Calculated properties

[hybrid DFT (HSE06)] CaGa2Sb2O7 (space group No. 155): calculated direct band gap = 4.49 eV